First-principles data

## a Si dangling bond (backed by two C and one N) near the interface of nitrided SiO2 on 4H-SiC(11-20), 0.6 Å into the 4H-SiC from interface 1, total charge 0, reaction: Si-H + NH3 → Si-NH2 + H2
HSE06 + transition-state theory with a kT/h prefactor results
remark: one path at one site in one model; the bonds that change differ from those named; not checked against measurements
log10(k_forward [s⁻¹]), ZPE included, at 125 °C: 2.3
log10(k_forward [s⁻¹]), ZPE included, at 400 °C: 6.9
log10 k_r (s⁻¹, ZPE-corrected, T = 125 °C): -7.3
log10 k_r (s⁻¹, ZPE-corrected, T = 400 °C): 1.2

## Hf3≡O• dangling bond near the a-HfO₂/1L MoS₂ interface, 1.4 Å into the amorphous HfO2 from interface 2, total charge 0, reaction: O-H → bare O + H on a nearby anion
HSE06+D3(BJ) + transition-state theory with a kT/h prefactor results
remark: one path at one site in one model; not checked against measurements
log10(k_forward [s⁻¹]), ZPE included, at 125 °C: 11.0
log10(k_forward [s⁻¹]), ZPE included, at 400 °C: 12.0
log10 k_r (s⁻¹, ZPE-corrected, T = 125 °C): 9.5
log10 k_r (s⁻¹, ZPE-corrected, T = 400 °C): 11.1

## a Ge dangling bond (backed by two Ge and one Si) near the interface of SiO2 on relaxed Si0.25Ge0.75(001), 0.5 Å into the Si0.25Ge0.75 from interface 2, total charge +1, reaction: Ge-H → bare Ge + H in a nearby bond
r2SCAN + transition-state theory with a kT/h prefactor results
remark: one path at one site in one model; more than one step, with one saddle converged; a carrier stays in the bands, so the reacting atoms have another charge; the same calculation in HSE06 missed its lab check
log10(k_forward [s⁻¹]), ZPE included, at 125 °C: -12.2
log10(k_forward [s⁻¹]), ZPE included, at 400 °C: -1.7
log10 k_r (s⁻¹, ZPE-corrected, T = 125 °C): 4.8
log10 k_r (s⁻¹, ZPE-corrected, T = 400 °C): 8.3

## oxygen vacancy near the interface between a HfO₂/SiO₂ stack and Si₀.₅Ge₀.₅(001) strained to the silicon lattice, 1.1 Å into the amorphous SiO2 from interface 1, the upper (001) face of Si0.5Ge0.5 against SiO2, total charge 0, reaction: Si-Si + H2O → Si-OH + H-Si
RPBE + transition-state theory with a kT/h prefactor results
remark: one path at one site in one model; may include a change elsewhere in the stack; not checked against measurements
log10(k_forward [s⁻¹]), ZPE included, at 125 °C: 1.6
log10(k_forward [s⁻¹]), ZPE included, at 400 °C: 6.4
log10 k_r (s⁻¹, ZPE-corrected, T = 125 °C): -15.7
log10 k_r (s⁻¹, ZPE-corrected, T = 400 °C): -3.8

## near-interface As dangling bond back-bonded to one Al, one Ga and one In in Al₂O₃/As-terminated In₀.₅Ga₀.₅As(001), 1.0 Å into the In0.5Ga0.5As from interface 2, the lower As-terminated (001) face of In0.5Ga0.5As against Al2O3, total charge 0, reaction: As-H → bare As + H on a nearby anion
r2SCAN + transition-state theory with a kT/h prefactor results
remark: one path at one site in one model; may include a change elsewhere in the stack; more than one step, with one saddle converged; not checked against measurements
log10(k_forward [s⁻¹]), ZPE included, at 125 °C: 1.8
log10(k_forward [s⁻¹]), ZPE included, at 400 °C: 6.6
log10 k_r (s⁻¹, ZPE-corrected, T = 125 °C): 8.2
log10 k_r (s⁻¹, ZPE-corrected, T = 400 °C): 10.3

## SiO2 on Si0.75Ge0.25(001) strained to Si, Si dangling bond (backed by two Si and one Ge, a model of the Pb1 centre) near the interface, 1.0 Å into the Si0.75Ge0.25 from interface 1, total charge 0, reaction: Si-H → bare Si + H on a nearby anion
r2SCAN + transition-state theory with a kT/h prefactor results
remark: one path at one site in one model; the same calculation in HSE06 missed its lab check
log10(k_forward [s⁻¹]), ZPE included, at 125 °C: -23.3
log10(k_forward [s⁻¹]), ZPE included, at 400 °C: -8.3
log10 k_r (s⁻¹, ZPE-corrected, T = 125 °C): 9.5
log10 k_r (s⁻¹, ZPE-corrected, T = 400 °C): 11.1

## threefold-coordinated Ga atom with one dangling bond and three N neighbours, near the interface between SiO₂ and the polar faces of GaN, 0.7 Å into the GaN from interface 1, the Ga face, (0001), of GaN against SiO2, total charge 0, reaction: among the atoms of Ga-H + H′2, a step that breaks Ga-O, Ga-H and H-H and forms Ga-H and H-H
HISS + transition-state theory with a kT/h prefactor results
remark: one path at one site in one model; a more direct path may be much lower; not checked against measurements
log10(k_forward [s⁻¹]), ZPE included, at 125 °C: 1.0
log10(k_forward [s⁻¹]), ZPE included, at 400 °C: 6.1

## normal Al–O bond near the Al₂SiO₅/GaN interface on the (0001) face, 1.4 Å into the amorphous Al2SiO5 from interface 1, the Ga face, (0001), of GaN against Al2SiO5, total charge 0, reaction: Al-O + H2 → Al-H + H-O
HSE06 + transition-state theory with a kT/h prefactor results
remark: one path at one site in one model; the bonds that change differ from those named; not checked against measurements
log10(k_forward [s⁻¹]), ZPE included, at 125 °C: -18.9
log10(k_forward [s⁻¹]), ZPE included, at 400 °C: -5.7
log10 k_r (s⁻¹, ZPE-corrected, T = 125 °C): 7.0
log10 k_r (s⁻¹, ZPE-corrected, T = 400 °C): 9.7

## Si dangling bond back-bonded to three O atoms near the interface of SiO₂ on Si₀.₅Ge₀.₅(001) strained to Si, 3.6 Å into the amorphous SiO2 from interface 2, total charge 0, reaction: Si-H + H2O → Si-OH + H2
HISS + transition-state theory with a kT/h prefactor results
remark: one path at one site in one model; an end point may not be fully relaxed; not checked against measurements
log10(k_forward [s⁻¹]), ZPE included, at 125 °C: -6.7
log10(k_forward [s⁻¹]), ZPE included, at 400 °C: 1.5

## near-interface Si-N bond in nitrided SiO₂ on Si(001), 1.5 Å into the amorphous SiO2 from interface 1, total charge 0, reaction: Si-N + NH3 → Si-NH2 + H-N
HISS + transition-state theory with a kT/h prefactor results
remark: one path at one site in one model; not checked against measurements
log10(k_forward [s⁻¹]), ZPE included, at 125 °C: 2.6
log10(k_forward [s⁻¹]), ZPE included, at 400 °C: 7.1
log10 k_r (s⁻¹, ZPE-corrected, T = 125 °C): 7.7
log10 k_r (s⁻¹, ZPE-corrected, T = 400 °C): 10.1

## N dangling bond (backed by two Si) near the interface of Si3N4 on GaN(1-100), 3.1 Å into the amorphous Si3N4 from interface 1, total charge 0, reaction: N• + H2 → N-H + H
LC-ωPBE + transition-state theory with a kT/h prefactor results
remark: one path at one site in one model; not checked against measurements
log10(k_forward [s⁻¹]), ZPE included, at 125 °C: 9.9
log10(k_forward [s⁻¹]), ZPE included, at 400 °C: 11.4
log10 k_r (s⁻¹, ZPE-corrected, T = 125 °C): 1.0
log10 k_r (s⁻¹, ZPE-corrected, T = 400 °C): 6.1

## near-interface V_O, amorphous SiO₂ on 1L MoS₂, 3.2 Å into the amorphous SiO2 from interface 1, total charge 0, reaction: Si-Si + H2 → Si-H + H-Si
RPBE + transition-state theory with a kT/h prefactor results
remark: one path at one site in one model; may include a change elsewhere in the stack; not checked against measurements
log10(k_forward [s⁻¹]), ZPE included, at 125 °C: -17.9
log10(k_forward [s⁻¹]), ZPE included, at 400 °C: -5.1
log10 k_r (s⁻¹, ZPE-corrected, T = 125 °C): -22.6
log10 k_r (s⁻¹, ZPE-corrected, T = 400 °C): -7.8

## dangling bond on a germanium atom with two Ge and one O nearest neighbors, in the vicinity of the GeO₂/Ge(001) interface, 0.9 Å into the Ge from interface 1, total charge 0, reaction: Ge• + HF → Ge-F + H
HSE06 + transition-state theory with a kT/h prefactor results
remark: one path at one site in one model; a route with other bond changes is lower; the path isn't fully converged; more than one step, with one saddle converged; not checked against measurements
log10(k_forward [s⁻¹]), ZPE included, at 125 °C: -6.9
log10(k_forward [s⁻¹]), ZPE included, at 400 °C: 1.4

## silicon dangling bond back-bonded to three silicon atoms near the interface of HfO₂ with Si(001), 0.6 Å into the Si from interface 1, the upper (001) face of Si against HfO2, total charge 0, reaction: Si-F + H2O → Si-OH + HF
RPBE + transition-state theory with a kT/h prefactor results
remark: one path at one site in one model; the bonds that change differ from those named; an end point may not be fully relaxed; not checked against measurements
log10(k_forward [s⁻¹]), ZPE included, at 125 °C: 4.2
log10(k_forward [s⁻¹]), ZPE included, at 400 °C: 8.0

## defect-free O site near the interface of Si₄O₅N₂ on the Si(001) substrate, 0.6 Å into the Si from interface 2, total charge +1, reaction: H in a bond of the channel → H on the interface's O
r2SCAN + transition-state theory with a kT/h prefactor results
remark: one path at one site in one model; an end point may not be fully relaxed; the reactants have a lower arrangement; not checked against measurements
log10(k_forward [s⁻¹]), ZPE included, at 125 °C: -6.1
log10(k_forward [s⁻¹]), ZPE included, at 400 °C: 1.9

## O vacancy in the vicinity of the a-SiO₂/a-Al₂O₃ interface, 1.2 Å into the amorphous Al2O3 from interface 2, total charge +1, reaction: H in the O vacancy → the vacancy + H on a nearby anion
HISS + transition-state theory with a kT/h prefactor results
remark: one path at one site in one model; may include a change elsewhere in the stack; more than one step, with one saddle converged; not checked against measurements
log10(k_forward [s⁻¹]), ZPE included, at 125 °C: -22.2
log10(k_forward [s⁻¹]), ZPE included, at 400 °C: -7.6
log10 k_r (s⁻¹, ZPE-corrected, T = 125 °C): -4.0
log10 k_r (s⁻¹, ZPE-corrected, T = 400 °C): 3.1

## V_O near the amorphous-Al₂O₃/SnO(001) interface, 7.6 Å into the SnO from interface 1, total charge 0, reaction: the O vacancy + H2 → 2 H on its cations
HSE06+D3(BJ) + transition-state theory with a kT/h prefactor results
remark: one path at one site in one model; not checked against measurements
log10(k_forward [s⁻¹]), ZPE included, at 125 °C: 10.1
log10(k_forward [s⁻¹]), ZPE included, at 400 °C: 11.5
log10 k_r (s⁻¹, ZPE-corrected, T = 125 °C): -0.4
log10 k_r (s⁻¹, ZPE-corrected, T = 400 °C): 5.3

## an O vacancy near the interface of amorphous HfO2 on amorphous SiO2, 5.6 Å into the amorphous HfO2 from interface 2, total charge +1, reaction: H in the O vacancy → the vacancy + H on a nearby anion
r2SCAN + transition-state theory with a kT/h prefactor results
remark: one path at one site in one model; not checked against measurements
log10(k_forward [s⁻¹]), ZPE included, at 125 °C: -26.7
log10(k_forward [s⁻¹]), ZPE included, at 400 °C: -10.3